Calculated properties

Formula	Symmetry	Case	Functional	Remark	Result
Ti5TaAl6	Cmmm	neutral Ti vacancy (next to 8 Al, 1 Ta and 3 Ti), 36-atom cell	DFT (PBEsol)	-	density of states N(E) averaged over approximately E$_{F}$ ± 0.4 eV 0.821 states/eV per atom
La$_{6}$AuGa	C2/m, #12	Zn dopant on an Au site, on 1 of 4 sublattice sites	r²SCAN+SOC	-	density of states N(E) averaged over approximately E$_{F}$ ± 0.4 eV 0.964 states/eV per atom
Fe$_{3}$Ni	I4/mmm, #139	Co dopant on a Ni site, on 1 of 9 sublattice sites	r2SCAN meta-GGA	doubtful: two programs disagree under PBEsol	density of states N(E) averaged over approximately E$_{F}$ ± 0.4 eV 0.623 states/eV per atom; spin polarization near E$_{F}$ -57.31 %
ScCuGe	P$\bar{6}$2m, #189	-	r2SCAN meta-GGA	-	density of states N(E) averaged over approximately E$_{F}$ ± 0.4 eV 0.189 states/eV per atom
La3Ga4Cl	I4/mcm	S substituting for Cl, 1 in 4	HSE06 hybrid DFT	-	density of states N(E) averaged over approximately E$_{F}$ ± 0.4 eV 0.258 states/eV per atom
Ca$_{2}$Pd$_{3}$Al$_{4}$Ge	P$\bar{4}$m2, #115	Si dopant on an Al site (site 3 of 3), 5% Si doping	HSE06 hybrid DFT	-	density of states N(E) averaged over approximately E$_{F}$ ± 0.4 eV 0.374 states/eV per atom
CoPd$_{3}$Si$_{4}$	Pm, #6	Au dopant on a Co site, on 1 of 4 sublattice sites	WC	-	density of states N(E) averaged over approximately E$_{F}$ ± 0.4 eV 0.285 states/eV per atom
IrCo$_{7}$	Fm$\bar{3}$m, #225	-	HSE06 hybrid DFT	-	density of states N(E) averaged over approximately E$_{F}$ ± 0.4 eV 0.244 states/eV per atom; spin polarization near E$_{F}$ -38.19 %; maximum local spin moment 2.091 μ_B
TiTa2VSi8	C2	neutral Ta vacancy, 36-atom cell	DFT (PBEsol)	-	density of states N(E) averaged over approximately E$_{F}$ ± 0.4 eV 0.421 states/eV per atom
PdCu$_{6}$Zn	P$\bar{6}$m2, #187	-	optB88-vdW	-	density of states N(E) averaged over approximately E$_{F}$ ± 0.4 eV 0.311 states/eV per atom
RhCu$_{2}$Al$_{4}$	Cmmm, #65	Fe dopant on a Cu site, on 1 of 8 sublattice sites	r2SCAN meta-GGA	-	density of states N(E) averaged over approximately E$_{F}$ ± 0.4 eV 0.266 states/eV per atom; spin polarization near E$_{F}$ -3.97 %
SrCa$_{8}$Mg$_{4}$	I4/mmm, #139	-	rMS-RPBEl	-	density of states N(E) averaged over approximately E$_{F}$ ± 0.4 eV 0.957 states/eV per atom
Y$_{4}$Au$_{3}$Zn	P4/mmm, #123	-	BEEF-vdW	-	density of states N(E) averaged over approximately E$_{F}$ ± 0.4 eV 0.757 states/eV per atom
IrCo$_{14}$Ni	P4/mmm, #123	neutral Ir-on-Co antisite (site 2 of 5), periodic cell with 32 atoms	DFT (PBEsol)	-	density of states N(E) averaged over approximately E$_{F}$ ± 0.4 eV 1.307 states/eV per atom; spin polarization near E$_{F}$ -36.00 %; net μ$_{spin}$ per cell 44.56 μ_B; maximum local spin moment 1.719 μ_B
WAl$_{5}$	P6$_{3}$22, #182	Si dopant on a W site, on 1 of 8 sublattice sites	r²SCAN+SOC	-	density of states N(E) averaged over approximately E$_{F}$ ± 0.4 eV 0.292 states/eV per atom
Pd$_{4}$Si	Fdd2, #43	Ge dopant on a Si site, 25% Ge doping	r2SCAN meta-GGA	-	density of states N(E) averaged over approximately E$_{F}$ ± 0.4 eV 0.431 states/eV per atom
SnGe3	C2	neutral Ge vacancy (site 5 of 5), 36-atom cell	SCAN	-	density of states N(E) averaged over approximately E$_{F}$ ± 0.4 eV 0.198 states/eV per atom
La$_{2}$PtSe	R$\bar{3}$m, #166	Cl dopant on a Se site, on 1 of 7 sublattice sites	DFT-LDA	-	density of states N(E) averaged over approximately E$_{F}$ ± 0.4 eV 0.735 states/eV per atom
La2Zn3Al6	P-62m	-	HSE06 hybrid DFT	-	density of states N(E) averaged over approximately E$_{F}$ ± 0.4 eV 0.244 states/eV per atom
Hf$_{2}$Ti$_{4}$BiSb	P$\bar{1}$, #2	-	r2SCAN meta-GGA	-	density of states N(E) averaged over approximately E$_{F}$ ± 0.4 eV 0.745 states/eV per atom; mixing energy relative to HfTi$_{2}$Sb and HfTi$_{2}$Bi in the Cmcm structure 3.526 meV per atom
hexagonal HfB$_{2}$	-	Nb dopant on a Hf site, on 1 of 8 sublattice sites	r2SCAN meta-GGA	-	density of states N(E) averaged over approximately E$_{F}$ ± 0.4 eV 0.137 states/eV per atom
Y$_{3}$CuAl$_{3}$	P$\bar{1}$, #2	Ge dopant on an Al site (next to 2 Al), on 1 of 12 sublattice sites	DFT (PBEsol)	-	density of states N(E) averaged over approximately E$_{F}$ ± 0.4 eV 0.832 states/eV per atom
Ta2Mo3S5Se5	P1	Bi substituting for Mo (next to 4 S and 2 Se), 1 in 6	MS-PBEl	-	density of states N(E) averaged over approximately E$_{F}$ ± 0.4 eV 0.412 states/eV per atom
ordered Zr$_{0.5}$Ti$_{0.5}$Te$_{2}$	P2/m, #10	vanadium dopant on a Zr site, on 1 of 4 sublattice sites	r²SCAN+rVV10	-	density of states N(E) averaged over approximately E$_{F}$ ± 0.4 eV 0.377 states/eV per atom; spin polarization near E$_{F}$ 28.91 %; net μ$_{spin}$ per cell 2.288 μ_B; maximum local spin moment 2.124 μ_B